* Tl3SeO3F3 (R3, No. 146), keeping the Tl3TeO3F3 lattice: GGA-PBEsol onset energy of strong light absorption (abs. coeff. 10/μm) 2.257 eV, R at 589 nm 18.70 %, refractive index at a wavelength of 589 nm 2.462, k at 589 nm 0.358, refractive index at a wavelength of 193 nm 2.146, k at 193 nm 1.160
* La2PbHfO6 (R3, No. 146): GGA-PBEsol onset energy of strong light absorption (abs. coeff. 10/μm) 3.273 eV, R at 589 nm 17.87 %, refractive index at a wavelength of 589 nm 2.465, k at 589 nm 0.000, refractive index at a wavelength of 193 nm 2.180, k at 193 nm 1.456
* SrAg2SnS3Se (P2, No. 3): MN15 onset energy of strong light absorption (abs. coeff. 10/μm) 4.219 eV, R at 589 nm 16.47 %, refractive index at a wavelength of 589 nm 2.366, k at 589 nm 0.000, refractive index at a wavelength of 193 nm 2.625, k at 193 nm 1.302
* MgPbHg6Se8 (Pm, No. 6), keeping the CdPbHg6Se8 lattice: GGA-PBEsol onset energy of strong light absorption (abs. coeff. 10/μm) 1.505 eV, R at 589 nm 31.00 %, refractive index at a wavelength of 589 nm 3.252, k at 589 nm 0.879, refractive index at a wavelength of 193 nm 1.867, k at 193 nm 1.895
* MgAl2SnO6 (P-3m1, No. 164): HSE06+D3 onset energy of strong light absorption (abs. coeff. 10/μm) 6.314 eV, R at 589 nm 6.840 %, refractive index at a wavelength of 589 nm 1.708, k at 589 nm 0.008, refractive index at a wavelength of 193 nm 1.926, k at 193 nm 0.174
* Pb3S4 (Pbam, No. 55): r²SCAN onset energy of strong light absorption (abs. coeff. 10/μm) 1.466 eV, R at 589 nm 31.06 %, refractive index at a wavelength of 589 nm 3.093, k at 589 nm 1.093, refractive index at a wavelength of 193 nm 1.344, k at 193 nm 1.818
* MgPbP2 (I-42d, No. 122): LDA onset energy of strong light absorption (abs. coeff. 10/μm) 1.292 eV, R at 589 nm 35.51 %, refractive index at a wavelength of 589 nm 3.235, k at 589 nm 1.460, refractive index at a wavelength of 193 nm 1.311, k at 193 nm 2.361
* chalcopyrite-type CuPN2, uniaxial strain ε = -1.6% along [001]: GGA-PBEsol onset energy of strong light absorption (abs. coeff. 10/μm) 3.083 eV, R at 589 nm 23.07 %, refractive index at a wavelength of 589 nm 2.848, k at 589 nm 0.020, refractive index at a wavelength of 193 nm 2.254, k at 193 nm 0.870
* AgCuHgSiSe4 (I-4, No. 82): r²SCAN+rVV10 onset energy of strong light absorption (abs. coeff. 10/μm) 1.498 eV, R at 589 nm 27.51 %, refractive index at a wavelength of 589 nm 2.896, k at 589 nm 0.895, refractive index at a wavelength of 193 nm 2.071, k at 193 nm 1.632
* LiNbO3-type ZnGeO3 (R3c, No. 161), (11-20) in-plane biaxial strain of -2.4%: MS-B86bl onset energy of strong light absorption (abs. coeff. 10/μm) 3.902 eV, R at 589 nm 13.81 %, refractive index at a wavelength of 589 nm 2.183, k at 589 nm 0.003, refractive index at a wavelength of 193 nm 2.335, k at 193 nm 0.625
* MnTiCl6 (R-3): PBE0 onset energy of strong light absorption (abs. coeff. 10/μm) 3.565 eV, R at 589 nm 13.59 %, refractive index at a wavelength of 589 nm 2.167, k at 589 nm 0.000, refractive index at a wavelength of 193 nm 1.791, k at 193 nm 0.729
* Föppl-structure LiO, uniaxial strain ε = -1.5% along [1-100]: r²SCAN onset energy of strong light absorption (abs. coeff. 10/μm) 4.879 eV, R at 589 nm 7.915 %, refractive index at a wavelength of 589 nm 1.783, k at 589 nm 0.000, refractive index at a wavelength of 193 nm 1.516, k at 193 nm 0.179
* P4Se2S3 (C2/c, No. 15): rev-vdW-DF2 onset energy of strong light absorption (abs. coeff. 10/μm) 1.434 eV, R at 589 nm 36.90 %, refractive index at a wavelength of 589 nm 3.559, refractive index at a wavelength of 193 nm 1.996, k at 193 nm 1.735
* CaLa2TiO6 (R-3, No. 148), keeping the CaLa2ZrO6 lattice: r²SCAN onset energy of strong light absorption (abs. coeff. 10/μm) 3.844 eV, R at 589 nm 14.89 %, refractive index at a wavelength of 589 nm 2.256, k at 589 nm 0.000, refractive index at a wavelength of 193 nm 2.250, k at 193 nm 1.012
* In4GaB2P7 (Imm2, No. 44), (010) in-plane biaxial strain of +3%: r²SCAN onset energy of strong light absorption (abs. coeff. 10/μm) 2.206 eV, R at 589 nm 35.61 %, refractive index at a wavelength of 589 nm 3.922, k at 589 nm 0.371, refractive index at a wavelength of 193 nm 1.465, k at 193 nm 2.653
* hexagonal WSi2, uniaxial strain ε = +1% along [0001]: SCAN onset energy of strong light absorption (abs. coeff. 10/μm) 1.410 eV, R at 589 nm 55.33 %, refractive index at a wavelength of 589 nm 6.144, k at 589 nm 1.993, refractive index at a wavelength of 193 nm 2.527, k at 193 nm 3.609 [experimental value: unstrained WSi2 (C11b, I4/mmm): refractive index = 3.369 (single crystal, at 400 nm, along c, reflectivity and ellipsometry)]
* SrTaNO2 (Pmc21, No. 26): GGA-PBEsol onset energy of strong light absorption (abs. coeff. 10/μm) 2.605 eV, refractive index at a wavelength of 589 nm 2.847, k at 589 nm 0.316, refractive index at a wavelength of 193 nm 1.689
* Cd2MgWO6 (P21/c, No. 14), keeping the Ca2MgWO6 lattice: HSE onset energy of strong light absorption (abs. coeff. 10/μm) 4.380 eV, R at 589 nm 15.00 %, refractive index at a wavelength of 589 nm 2.264, k at 589 nm 0.000, refractive index at a wavelength of 193 nm 1.528, k at 193 nm 1.151
* Ba3As2S8 (P-3m1, No. 164), (0001) in-plane biaxial strain of -1.5%: r²SCAN onset energy of strong light absorption (abs. coeff. 10/μm) 3.379 eV, R at 589 nm 19.52 %, refractive index at a wavelength of 589 nm 2.580, k at 589 nm 0.079, refractive index at a wavelength of 193 nm 2.432, k at 193 nm 1.788
* Ca3MgZn2N2As2 (Pm, No. 6): r²SCAN onset energy of strong light absorption (abs. coeff. 10/μm) 2.413 eV, R at 589 nm 30.73 %, refractive index at a wavelength of 589 nm 3.481, refractive index at a wavelength of 193 nm 1.601, k at 193 nm 1.757
* HfSiC2 (R3m, No. 160): r²SCAN onset energy of strong light absorption (abs. coeff. 10/μm) 2.021 eV, R at 589 nm 34.66 %, refractive index at a wavelength of 589 nm 3.775, k at 589 nm 0.558, refractive index at a wavelength of 193 nm 2.656, k at 193 nm 1.865
* Ba3GeS4 (P4/mmm): B3LYP onset energy of strong light absorption (abs. coeff. 10/μm) 2.645 eV, R at 589 nm 22.03 %, refractive index at a wavelength of 589 nm 2.769, k at 589 nm 0.000, refractive index at a wavelength of 193 nm 1.885, k at 193 nm 0.769
* Ca2Si3O8 (C2/m), +1% biaxial strain in the (001) plane: B3PW91 onset energy of strong light absorption (abs. coeff. 10/μm) 8.056 eV, R at 589 nm 6.705 %, refractive index at a wavelength of 589 nm 1.699, k at 589 nm 0.000, refractive index at a wavelength of 193 nm 1.865, k at 193 nm 0.000
* SeO3 (P-421c, No. 114): rev-vdW-DF2 onset energy of strong light absorption (abs. coeff. 10/μm) 3.049 eV, R at 589 nm 14.95 %, refractive index at a wavelength of 589 nm 2.261, k at 589 nm 0.000, refractive index at a wavelength of 193 nm 2.241, k at 193 nm 1.023